DFT results

| formula | symmetry | system | theory | remark | result |
|---|---|---|---|---|---|
| GaZn₈Ni₆ | #148 | - | GGA-PBEsol | - | C33 264.4 GPa; C44 32.72 GPa; Poisson's ratio from the Hill-averaged bulk and shear moduli 0.353; polycrystalline longitudinal elastic wave velocity vl 4.874 km/s; transverse wave speed cT in a polycrystalline solid 2.322 km/s; elastic Debye temperature θD 328.2 K |
| In₂YKCl₆ | #146 | - | HSE | - | lattice parameter along the a axis 7.788 angstrom; lattice parameter c 19.59 angstrom |
| BaGeTe₃ | #2 | - | r²SCAN | doubtful: it relaxed to a cell whose proportions differ from the given one's by over 8% | average volume per atom 38.7 A^3/atom |
| Li6Be3SiGe2 | Imm2 | - | SevenNet-l3i5 (machine-learned potential) | - | transverse wave speed cT in a polycrystalline solid 3.346 km/s; elastic Debye temperature θD 481.4 K |
| Ag₆SrF₈ | #148 | neutral missing silver atom, 30-site supercell, all Δμ = 0 relative to the elemental phases | HSE | doubtful: it includes the strain energy of another functional's geometry | formation energy 1.29 eV |
| Sr3PdP4 | Immm | - | HSE | - | theoretical E_gap 0.00 eV |
| CrFrSe₂ | #166 | (112̄0) slab, film thickness 5.8 Å | r²SCAN | - | surface energy 0.37 J m-2 |
| Pd6ZnSi | I4/mmm | (100) surface, 8.1 Å film | r²SCAN+rVV10 | doubtful: it includes the strain energy of another functional's geometry | surface energy 1.74 J m-2 |
| orthorhombic La2CoO4 | Cmce | P substituting for O (6-fold site), 1 in 16 | HSE | - | substitution energy E_sub 6.64 eV |
| BaAg2VS4 | I222 | (010) surface, 3.5 Å film | GGA-PBEsol | - | average nearest-neighbor distance 2.365 angstrom; film thickness t from the outermost nuclear positions 2.436 angstrom; minimum interatomic distance 2.228 angstrom |
| Cu₄SrAs₂ | #136 | - | MS1 | - | near-Fermi-level density of states (DOS, window half-width ≈ 0.4 eV) 0.246 states/eV per atom |
| Ti2MnPt2PdAl2 | P-4m2 | neutral Al vacancy, 32-atom cell | BEEF-vdW | - | near-Fermi-level density of states (DOS, window half-width ≈ 0.4 eV) 0.561 states/eV per atom |